- a-Zn2SiO4, reaction Zn-O + H2O → Zn-OH + H-O of one molecule with one Zn-O bond, one typical site: 1.9 Å bond, attacked Zn with 4 O neighbors, leaving O with 1 Si and 2 Zn neighbors, angles to the bond 113° and 119°: PBE0-D3(BJ) on r²SCAN+rVV10 geometries (remark: a learned potential made the glass; the attacked bond doesn't fully break; a higher saddle may lie on the way) theoretical electronic gap of the cell at k = 0 in the transition state (TS) 4.53 eV
- amorphous organosilica (SiCOH) with a quarter of its siloxane linkages replaced by Si-CH2-Si (represented by Si32C16O48H32), reaction Si-O + HBr → Si-Br + H-O of one molecule with one Si-O bond, at a typical Si–O–Si linkage of 158°, breaking bond 1.6 Å, target Si bonded to 4 O, leaving O to 2 Si: r²SCAN+rVV10 (remark: the glass is a bond-switching model; the attacked bond doesn't fully break) theoretical electronic gap of the cell at k = 0 in the transition state (TS) 3.61 eV, theoretical Γ-point band gap of the product supercell 4.79 eV
- a-La2O3, reaction La-O + HF → La-F + H-O of one molecule with one La-O bond, one representative bond of length 2.46 Å between the attacked La (bound to 7 O) and the departing O (bound to 4 La, at 104°, 106° and 135° to the bond): PBE0-D3(BJ) on r²SCAN+rVV10 geometries (remark: a learned potential made the glass) theoretical zone-centre energy gap of the cell prior to the molecule's arrival 5.51 eV
- amorphous silicon nitride with 20 at.% incorporated H (SiN:H, simulated as Si44N62H26), reaction Si-N + H2S → Si-SH + H-N of one molecule with one Si-N bond, attack at Si bearing 1 H and 3 N, one 1.77 Å bond chosen as representative, leaving N attached to 3 Si with its other bonds 106° and 126° from it: r²SCAN+rVV10 (remark: the glass is a bond-switching model) theoretical zone-centre energy gap of the cell prior to the molecule's arrival 4.42 eV, theoretical HOMO–LUMO gap of the reactant-complex cell at Γ 3.74 eV, theoretical Γ-point band gap of the product supercell 3.54 eV
- hydrogenated amorphous silicon (a-Si:H) containing 10% hydrogen (H12Si108 supercell), reaction Si-Si + HF → Si-F + H-Si of one molecule with one Si-Si bond, one typical bond, r = 2.36 Å, CN = 4 for the attacked Si and 4 for the leaving Si, all neighbors Si, leaving-atom angles to the bond 88°/102°/111°: PBE0-D3(BJ) on r²SCAN+rVV10 geometries (remark: a learned potential made the glass) theoretical zone-centre energy gap of the cell prior to the molecule's arrival 2.23 eV, theoretical HOMO–LUMO gap of the reactant-complex cell at Γ 2.29 eV, theoretical Γ-point band gap of the product supercell 1.81 eV
- amorphous SiBCN network in which 8% of the atoms are hydrogen (simulation cell Si28B24N54C8H10), reaction Si-N + HF → Si-F + H-N of one molecule with one Si-N bond, one typical 1.67 Å Si–N bond, bonded neighbours: 3 N and 1 C for the target Si, 3 Si for the outgoing N, whose back-bonds lie at 124° and 140° to the bond: PBE0-D3(BJ) on r²SCAN+rVV10 geometries (remark: the glass is a bond-switching model; this glass's gap and easiest reactions may be those of defects) theoretical zone-centre energy gap of the cell prior to the molecule's arrival 3.82 eV
- organosilica glass (SiCOH) with Si:CH3 = 3:2 (model composition Si27C18O45H54), reaction Si-O + H2O → Si-OH + H-O of one molecule with one Si-O bond, scission of a representative 1.62 Å bond, with 3 O and 1 C around the attacked silicon and 2 Si subtending 150° at the leaving oxygen: r²SCAN+rVV10 (remark: the glass is a bond-switching model) theoretical zone-centre energy gap of the cell prior to the molecule's arrival 6.13 eV, theoretical HOMO–LUMO gap of the reactant-complex cell at Γ 5.68 eV, theoretical electronic gap of the cell at k = 0 in the transition state (TS) 5.71 eV, theoretical Γ-point band gap of the product supercell 6.08 eV
- Si44O66 model of amorphous SiOₓ with x = 1.5, reaction Si-O + H2O → Si-OH + H-O of one molecule with one Si-O bond, at a typical Si–O–Si linkage of 124°, breaking bond 1.64 Å, target Si bonded to 4 O, leaving O to 2 Si: PBE0-D3(BJ) on r²SCAN+rVV10 geometries (remark: the glass is a bond-switching model) theoretical zone-centre energy gap of the cell prior to the molecule's arrival 5.01 eV, theoretical HOMO–LUMO gap of the reactant-complex cell at Γ 4.95 eV, theoretical Γ-point band gap of the product supercell 4.93 eV
- hydrogenated amorphous silicon carbon nitride (SiCN:H) with 39 at.% H (model composition Si36N22C28H54), reaction Si-CH3 + H2 → Si-H + CH4 of one molecule with one Si-CH3 bond, a single 1.86 Å bond, picked for its low TS energy, between the attacked Si (bound to 3 N, 1 C) and the leaving C (bound to 3 H, 1 Si, angles to the bond 109°, 112°, 113°): PBE0-D3(BJ) on r²SCAN+rVV10 geometries (remark: the glass is a bond-switching model) theoretical zone-centre energy gap of the cell prior to the molecule's arrival 5.49 eV, theoretical HOMO–LUMO gap of the reactant-complex cell at Γ 5.57 eV, theoretical electronic gap of the cell at k = 0 in the transition state (TS) 5.46 eV, theoretical Γ-point band gap of the product supercell 5.52 eV
- BPSG oxide with atomic ratios B/Si = 3/14 and P/Si = 2/14 (simulation cell Si28B6P4O75), reaction B-O + HF → B-F + H-O of one molecule with one B-O bond, one typical scissile bond of 1.36 Å, first coordination shell of the attacked B: 3 O, of the leaving O: 1 B and 1 Si subtending 124°: r²SCAN+rVV10 (remark: the glass is a bond-switching model; the attacked bond doesn't fully break) theoretical electronic gap of the cell at k = 0 in the transition state (TS) 5.66 eV, theoretical Γ-point band gap of the product supercell 5.68 eV
- a-LaAlO3, reaction La-O + NH3 → La-NH2 + H-O of one molecule with one La-O bond, one 2.79 Å bond, chosen for its low-lying saddle point, between the attacked La (bonded to 6 O) and the leaving O (bonded to 4 La, at 87°, 127° and 130° to the bond): r²SCAN+rVV10 (remark: a learned potential made the glass) theoretical zone-centre energy gap of the cell prior to the molecule's arrival 4.15 eV, theoretical HOMO–LUMO gap of the reactant-complex cell at Γ 4.17 eV
- a-GeS2, reaction Ge-S + HF → Ge-F + H-S of one molecule with one Ge-S bond, breaking one 2.25 Å bond, chosen for its low saddle-point energy, between an attacked Ge with 4 S ligands and a leaving S linking 2 Ge at an angle of 104°: r²SCAN+rVV10 (remark: a learned potential made the glass) theoretical zone-centre energy gap of the cell prior to the molecule's arrival 1.50 eV, theoretical HOMO–LUMO gap of the reactant-complex cell at Γ 0.98 eV, theoretical Γ-point band gap of the product supercell 1.67 eV
- hydrogenated amorphous silicon carbide (SiC:H) with 42% H (modelled as Si40C44H60), reaction Si-Si + HF → Si-F + H-Si of one molecule with one Si-Si bond, at one 2.4 Å bond picked as typical, with the attacked Si bonded to 1 H, 1 C and 2 Si, and the leaving Si to 3 C and 1 Si at angles of 89°, 111° and 119° to the bond: PBE0-D3(BJ) on r²SCAN+rVV10 geometries (remark: the glass is a bond-switching model; the highest of 2 saddles) theoretical electronic gap of the cell at k = 0 in the transition state (TS) 4.21 eV
- Si40O70 model of amorphous SiOₓ with x = 1.75, reaction Si-O + H2O → Si-OH + H-O of one molecule with one Si-O bond, at a typical Si–O–Si linkage of 127°, breaking bond 1.62 Å, target Si bonded to 4 O, leaving O to 2 Si: PBE0-D3(BJ) on r²SCAN+rVV10 geometries (remark: the glass is a bond-switching model) theoretical zone-centre energy gap of the cell prior to the molecule's arrival 6.54 eV, theoretical HOMO–LUMO gap of the reactant-complex cell at Γ 6.56 eV, theoretical electronic gap of the cell at k = 0 in the transition state (TS) 6.61 eV, theoretical Γ-point band gap of the product supercell 6.63 eV
- F-doped silicon oxide (SiOF) with 7 at.% F (amorphous Si36F8O68 model), reaction Si-F + HF → Si-F + HF of one molecule with one Si-F bond, single 1.58 Å bond chosen as typical, d(Si–F) = 1.58 Å and d(Si–O) = 1.60, 1.61, 1.61 Å at the attacked Si, leaving F coordinated to 1 Si: PBE0-D3(BJ) on r²SCAN+rVV10 geometries (remark: the glass is a bond-switching model) theoretical zone-centre energy gap of the cell prior to the molecule's arrival 8.46 eV, theoretical HOMO–LUMO gap of the reactant-complex cell at Γ 8.47 eV, theoretical electronic gap of the cell at k = 0 in the transition state (TS) 8.33 eV, theoretical Γ-point band gap of the product supercell 8.46 eV
- a-HfO2, reaction Hf-O + HBr → Hf-Br + H-O of one molecule with one Hf-O bond, one representative bond of length 2.21 Å between the attacked Hf (bound to 6 O) and the departing O (bound to 4 Hf, at 92°, 97° and 121° to the bond): PBE0-D3(BJ) on r²SCAN+rVV10 geometries (remark: a learned potential made the glass) theoretical zone-centre energy gap of the cell prior to the molecule's arrival 6.11 eV